Q: What does r2SCAN give for AsGaPd4 [Pnma, orthorhombic]?
A: The states at the Fermi level is 0.22 per eV per atom.